{"compound": "Ce2N2S", "space_group": "P-3m1", "method": "r2SCAN", "3p orbital population per S atom (occupied states)": 4.6, "occupied S 3p band center relative to the valence band maximum [eV]": -2.13}
{"compound": "V4GaGe", "space_group": "P4/mmm", "method": "r2SCAN", "mean atomic volume [Å3/atom]": 13.9}
{"compound": "CsRb2TeF", "space_group": "P4/mmm", "method": "r²SCAN+rVV10", "ΔEf [eV per atom]": -1.94}
{"compound": "Cd2PdBr8", "space_group": "C2/m", "method": "r²SCAN+rVV10", "calculated band gap [eV]": 1.09}
{"compound": "Ca2AgGe3", "space_group": "Fmmm", "method": "r2SCAN", "average interband contribution to Im(ε) in the 800–2500 nm range": 15}
{"compound": "Sr2BiSbO6", "space_group": "C2/m", "method": "r2SCAN", "conduction-band density-of-states effective mass [m_0]": 0.45, "effective density of states in the conduction band at 300 K [per cm³]": 7.7e+18, "E_CB2 − E_CB1 [eV]": 1.99, "valence-band hole effective mass [m_0]": 1.1, "density-of-states mass md* for holes [m_0]": 2.7, "effective density of states in the valence band at 300 K [per cm³]": 1.1e+20}
{"compound": "Ag5BiSe5", "space_group": "C2/m", "method": "r2SCAN", "electric field gradient Vzz at Bi [×10²¹ V/m²]": 11.4, "EFG asymmetry parameter η at the Bi site": 0.97, "abs(CQ) for Bi [MHz]": 116, "highest NQR transition frequency for Bi [MHz]": 17.8}
{"compound": "MnFe3Te4", "space_group": "Cm", "method": "r2SCAN", "magnetic moment per atom [μ_B/atom]": 0.00}
{"compound": "MoIr2Zn2", "space_group": "Cmmm", "method": "r2SCAN", "Mo 4d PDOS at EF (states/eV/Mo atom)": 0.67, "Ir 5d PDOS at EF (states/eV/Ir atom)": 0.45, "Zn 3d PDOS at EF (states/eV/Zn atom)": 0.008}
{"compound": "Ta4InGaC2", "space_group": "P-6m2", "method": "r2SCAN", "calculated SOC-corrected band gap [eV]": 0.00}
{"compound": "Tl2CeMgSe4", "space_group": "P2/m", "method": "r²SCAN+rVV10", "energy above the ground-state hull [meV/atom]": 33, "E_coh per atom [eV per atom]": 3.94, "ρ [g/cm3]": 6.68, "formation energy E_f calculated with spin–orbit coupling (SOC) [eV per atom]": -1.194}
{"compound": "RbLiPu2Se4", "space_group": "Cmcm", "method": "HSE06", "calculated minimum direct band gap [eV]": 1.74}
{"compound": "Mg4PtSn", "space_group": "C2/c", "method": "r2SCAN", "ε2^inter(0.5 eV)": 76, "ε2^inter(0.75 eV)": 52, "ε2^inter(1 eV)": 38, "ε2^inter(1.25 eV)": 32, "ε2^inter(1.5 eV)": 32, "ε2^inter(2 eV)": 23}
{"compound": "Ba3AgBi6Se13", "space_group": "P21/m", "method": "r²SCAN+rVV10", "site-resolved magnetic moment (Ag) [μB]": 0.17}
{"compound": "Na6ZnF8", "space_group": "Fm-3m", "method": "r2SCAN", "CBM effective mass [m_0]": 0.58}
{"compound": "ZnGa2S4", "space_group": "P-42m", "method": "r2SCAN", "splitting of the top two valence bands [eV]": 0.00}